Calculated properties

SeO<sub>2</sub> (space group Pmc2<sub>1</sub>), +2% biaxial strain parallel to (001) / PBE+D3(BJ) (remark: doubtful) / electron effective mass 0.93 m_e
SrI<sub>2</sub> (space group Fm-3m), +3% biaxial strain parallel to (001) / PBE+D3(BJ) (remark: doubtful) / electron effective mass 0.54 m_e
ordered AlSe<sub>0.25</sub>S<sub>0.75</sub> (space group Pm) / PBEsol / electron effective mass 0.94 m_e
In2GaAlO6 (space group Cm) / LDA / electron effective mass 0.22 m_e
ordered Mg<sub>0.25</sub>Cd<sub>0.25</sub>Zn<sub>0.5</sub>O (space group Pm), [100], [010] shear strain component = +3% / r2SCAN / electron effective mass 0.22 m_e
ordered Ga<sub>0.6</sub>Al<sub>0.4</sub>N (space group I-4m2) / TPSS / electron effective mass 0.21 m_e
tetragonal WO3 (space group P4/ncc) / PBE (remark: doubtful) / electron effective mass 0.26 m_e; vs experiment: WO3 (P21/c): electron mass 0.9 m_e (298 K, approximate value)
Cu<sub>5</sub>Ag<sub>3</sub>O<sub>4</sub> (space group Cm) / PBEsol (remark: doubtful: the k-points may have missed a band edge, or a crossing of bands) / electron effective mass 1.01 m_e
BiBa<sub>2</sub>SbO<sub>6</sub> (space group Fm-3m) / r2SCAN / electron effective mass 0.33 m_e
ordered Mg<sub>0.125</sub>Zn<sub>0.875</sub>O (space group Pm), +1.6% biaxial strain parallel to (010) / PBE / electron effective mass 0.17 m_e
ordered K<sub>0.5</sub>Li<sub>0.5</sub>NbO<sub>3</sub> (space group R3) / PBE / electron effective mass 1.01 m_e
fluorite TiO<sub>2</sub> (space group Fm-3m) / PBEsol / electron effective mass 0.67 m_e; vs experiment: TiO2 (anatase, I41/amd): electron mass 1 m_e (approximate)